DFT results

ωB97M-V/SMD//B3LYP-D4 predicts that the first intermediate in the aqueous cleavage of the Si-O bond of Si(OH)3-OB(OH)3⁻ (a cluster model of borosilicate glass) by H3PO4 with H3O⁺ (3 further explicit waters, etchant at 1 mol/L, its parts already together, associative path; at this point: adduct) has a Si-O Wiberg bond order (bond to the leaving group) of 0.66, an intrinsic atomic orbital charge on the central Si of 1.87 e and an intrinsic atomic orbital charge on the leaving O of -0.88 e.
ωB97M-V/SMD//B3LYP-D4 gives the second transition state in the aqueous cleavage of the Si-O bond of Si(OH)3-OB(OH)3⁻ (a cluster model of borosilicate glass) by H2F3⁻ (3 further explicit waters, etchant at 1 mol/L, associative path; at this point: H transfer) (remark: continuum solvation is poor at so high a charge) a Si-O Wiberg bond order (bond to the leaving group) of 0.50, an intrinsic atomic orbital charge on the central Si of 1.90 e and an intrinsic atomic orbital charge on the leaving O of -0.84 e.
ωB97M-V/SMD//B3LYP-D4 gives the fourth transition state in the aqueous cleavage of the Si-O bond of SiF-O at a corner of the prism Si6O9, on the edge between its two triangles, whose other corners bear H (a cluster model of SiO2) by water (3 further explicit waters, in pure water, associative path; at this point: Si-O breaks) a Si-O Wiberg bond order (bond to the leaving group) of 0.28, an intrinsic atomic orbital charge on the central Si of 1.94 e and an intrinsic atomic orbital charge on the leaving O of -0.86 e.
ωB97M-V/SMD//B3LYP-D4 gives the second transition state in the aqueous cleavage of the Si-O bond of Si(OH)3-OB(OH)2 (a cluster model of borosilicate glass) by H2PO4⁻ (3 further explicit waters, etchant at 1 mol/L, associative path; at this point: Si-O breaks and H transfer) a Si-O Wiberg bond order (bond to the leaving group) of 0.40, an intrinsic atomic orbital charge on the central Si of 1.89 e and an intrinsic atomic orbital charge on the leaving O of -0.78 e.